First-principles data

compound, symmetry, method, remark, result
"lead hafnate/SrxPb1−xZrO3 (x = 0.5), coherently strained to (001)-oriented PbHfO3", -, a dielectric-dependent hybrid + spin-orbit coupling, -, band offset VBM(PbHfO3) − VBM(Sr0.5Pb0.5ZrO3) -0.0458 eV; computed band gap of PbHfO3 3.48 eV; computed band gap of Sr0.5Pb0.5ZrO3 4.29 eV
"P-6m2 TaN(11-20) on Cm ScAl3N4(010) [wurtzite (11-20)], fit 2", -, r2SCAN+rVV10 with HSE06 band edges, this method failed a lab check: a barrier's change between two metals on one substrate, electron Schottky barrier 2.03 eV; hole Schottky barrier 3.01 eV
hexagonal tungsten disulfide (0001) with a trigonal lanthanum oxyselenide (0001) overlayer, -, r2SCAN+rVV10, -, work of interfacial separation 0.394 J/m²; shortest interatomic distance across the interface 3.02 angstrom; interface dipole Δ -0.183 eV
rhombohedral antimony telluride (0001) with a trigonal platinum diselenide (0001) overlayer, -, r2SCAN+rVV10, -, shortest interatomic distance across the interface 3.51 angstrom; interface dipole Δ 0.242 eV
rhombohedral GST124 (0001) with a hexagonal molybdenum disulfide (0001) overlayer, -, r2SCAN+rVV10, -, work of interfacial separation 0.277 J/m²; shortest interatomic distance across the interface 3.53 angstrom; interface dipole Δ 0.148 eV
PtLa8Ge5, I-4, DFT (r2SCAN), -, formation energy per atom -0.97 eV atom⁻¹
hexagonal tungsten diselenide (0001) with a cubic rubidium chloride (100) overlayer, -, r2SCAN+rVV10, -, work of interfacial separation 0.217 J/m²; shortest interatomic distance across the interface 3.54 angstrom; interface dipole Δ -0.259 eV
"AlxGa1−xAs (x = 0.125)/GaAs1−xPx (x = 0.625), coherently strained to (001)-oriented GaAs", -, HSE06 + spin-orbit coupling, -, band offset CBM(GaAs0.375P0.625) − CBM(Al0.125Ga0.875As) 0.150 eV; band offset VBM(Al0.125Ga0.875As) − VBM(GaAs0.375P0.625) 0.0921 eV; computed band gap of Al0.125Ga0.875As 1.44 eV; computed band gap of GaAs0.375P0.625 1.68 eV
B2 PrHg (110) on cubic cadmium selenide (110), -, r2SCAN+rVV10 with HSE06 band edges, this method failed a lab check: a barrier's change between two metals on one substrate; 4f levels left out, electron Schottky barrier -0.316 eV; hole Schottky barrier 1.71 eV
film of tetragonal strontium orthotitanate (110) on orthorhombic magnesium tetraboride (001), -, r2SCAN+rVV10 with HSE06 band edges, -, band offset VBM(Sr2TiO4) − VBM(MgB4) -3.78 eV; band offset CBM(Sr2TiO4) − CBM(MgB4) -0.918 eV
"GaAs1−xPx (x = 0.3125)/gallium arsenide, coherently strained to (110)-oriented GaAs", -, HSE06 + spin-orbit coupling, -, band offset CBM(GaAs) − CBM(GaAs0.6875P0.3125) -0.101 eV; band offset VBM(GaAs0.6875P0.3125) − VBM(GaAs) -0.0992 eV; computed band gap of GaAs0.6875P0.3125 1.50 eV; computed band gap of GaAs 1.30 eV
hexagonal potassium phosphide (0001) with a cubic Laves phase ScNi2 (111) overlayer, -, r2SCAN+rVV10, this method failed a lab check: work of separation, work of interfacial separation 0.931 J/m²